Calculations on a C atom (in C6H15O3Si; bonded to 2 H, O and C; one of 3 alike) of the adsorbed product of the step O-H* + Si(OEt)4 → O-Si(OEt)3* + EtOH on α-cristobalite SiO2(101) with 4.9 single silanols per nm² (coverage 0.61 per nm²) with HSE06 ΔSCF on r2SCAN+rVV10 geometries (remark: its lab check passed, but had no case like this; the product may have lower forms) yield a C 1s core ionization energy (relative to the vacuum level of the surface with no adsorbate, calibrated using one experimental peak) of 292.25 eV. Calculations on a C atom (bonded to H, 2 C and Ru; one of 5 alike) of intact adsorbed RuCpEt(CO)2 on O-precovered Ru(0001) (0.25 ML, hcp sites, 2×2) (surface coverage 0.99 nm⁻²) with PBEsol ΔSCF on r2SCAN+rVV10 geometries (remark: its lab check passed, but had no case like this; at best metastable, as a reacted form is lower) yield a C 1s BE (vs. E$_{F}$, one-point calibration to experiment) of 284.83 eV. Calculations on a C atom (bonded to 2 H and 2 C; C-C 1.52 Å) of intact adsorbed BuSH on Mo(110) surface with a 1/2 ML (2×1) oxygen overlayer in threefold sites (surface coverage 0.89 nm⁻²) with r2SCAN ΔSCF on r2SCAN+rVV10 geometries (remark: its lab check passed, but had no case like this; at best metastable, as a reacted form is lower; the hole is probably overscreened in this small cell) yield a C 1s BE (vs. E$_{F}$, one-point calibration to experiment) of 284.98 eV. With PBEsol ΔSCF on r2SCAN+rVV10 geometries, we obtain for a C atom (bonded to H and 2 C, and to Al of the surface; one of 2 alike) of intact adsorbed MgCp2 on clean (0001) face of Al$_{2}$O$_{3}$ in the alpha phase (surface coverage 0.73 nm⁻²) (remark: its lab check passed, but had no case like this; partly dissociated, with a bond stretched by over 18%) a C 1s core ionization energy (relative to the vacuum level of the surface with no adsorbate, calibrated using one experimental peak) of 289.15 eV. With PBEsol ΔSCF on r2SCAN+rVV10 geometries, we obtain for a C atom (in C6H17HfN2O; bonded to 3 H and C; one of 2 alike) of the adsorbed product of the step O-Hf(NEtMe)3* + H2O → O-Hf(NEtMe)2(OH)* + HNEtMe (earlier: Hf(NEtMe)4 binds at O-H and loses NEtMe as HNEtMe) on hydroxylated ($\bar{1}$11) surface of monoclinic HfO$_{2}$ with 2.3 terminal and 2.3 bridging OH groups per nm² (surface coverage 0.76 nm⁻²) (remark: its lab check passed, but had no case like this; the product may have lower forms) a C 1s core ionization energy (relative to the vacuum level of the surface with no adsorbate, calibrated using one experimental peak) of 290.01 eV. Calculations on a C atom (in C9H10O2Ru; bonded to O and Ru) of reacted RuCpEt(CO)2 (inserted into a surface Si-N bond) on amorphous Si3N4 with 4.3 NH2 and 4.3 NH per nm² (coverage 0.86 per nm²) with r2SCAN ΔSCF on r2SCAN+rVV10 geometries (remark: its lab check passed, but had no case like this; one small patch, and a learned potential made the glass; the surface is metastable, as it has a lower form; other products may be lower) yield a C 1s core ionization energy (relative to the vacuum level of the surface with no adsorbate, calibrated using one experimental peak) of 290.05 eV. Calculations on a C atom (in C2H5; bonded to 3 H and C) of reacted C2H4 (turned into C2H5 (with H from the slab, on Si)) on hydrogen-passivated Si(110) surface with one H per outermost Si atom (surface coverage 0.80 nm⁻²) with PBEsol ΔSCF on r2SCAN+rVV10 geometries (remark: other products may be lower) yield a C 1s core ionization energy (relative to the vacuum level of the surface with no adsorbate, calibrated using one experimental peak) of 289.42 eV.